First-principles data

| crystal | symmetry | case | functional | result |
|---|---|---|---|---|
| Ni5Ta | F-43m, No. 216 | +2.4% [111] uniaxial strain, lateral dimensions fixed | optB88-vdW | electronic DOS in a window of about ±0.2 eV centered on the Fermi energy 0.764 states/eV per atom |
| SnGeSi6 | P-42m | -2.4% biaxial strain in the (001) plane | PBEsol | lowest zone-centre optic mode frequency (negative when imaginary) 70.77 cm⁻¹ |
| BiInCl6 | P312, No. 149 | - | r2SCAN+D3(BJ) | ρ_calc 3.793 g/cc; mean nearest-neighbour (NN) spacing 2.560 Å; lattice constant a 6.695 Å; unit cell dimension c 6.050 Å; average Bi-site bond length (6 nearest neighbors) 2.725 Å |
| TiRu2HfO8 | Cmm2, No. 35 | - | PBEsol | electronic DOS in a window of about ±0.4 eV centered on the Fermi energy 0.481 states/eV per atom; Hill-averaged shear modulus G_H 98.28 GPa; aggregate Young's modulus Y (VRH) 261.5 GPa; ν_H 0.330; polycrystalline longitudinal sound velocity 7.384 km/s; transverse acoustic velocity v_T in polycrystalline form 3.717 km/s |
| Au3WMg2 | P4/mmm, No. 123 | - | SOGGA | lowest zone-centre optic mode frequency (negative when imaginary) 53.72 cm⁻¹ |
| CuAgCd | I4mm, No. 107 | - | r²SCAN | ρ_calc 9.684 g/cc; mean nearest-neighbour (NN) spacing 2.691 Å; lattice constant a 3.171 Å; unit cell dimension c 9.680 Å; average Cd-site bond length (12 nearest neighbors) 2.918 Å |
| InLi2BS4 | I-4, No. 82 | - | PET-OMat-S (machine-learned potential) | compression modulus 48 GPa |
| CaMnCr4Se8 | F-43m | +1% uniaxial strain along [111] | HSE06 | lowest zone-centre optic mode frequency (negative when imaginary) 83.14 cm⁻¹ |
| potassium tricyanomethide | P-1, No. 2 | - | TPSSh | theoretical band gap 4.82 eV |
| BaZnGa2Ge | I-4m2 | - | SevenNet-0 (machine-learned potential) | lowest zone-centre optic mode frequency (negative when imaginary) 42.86 cm⁻¹ |
| Cs3At2IBr3Cl3 | Cm, No. 8 | - | AM05 | electron band mass 0.87 m0 |
| GaAgMg2Ba | I4mm, No. 107 | - | r2SCAN+D3(BJ)-ATM | formation energy -0.27 eV per atom |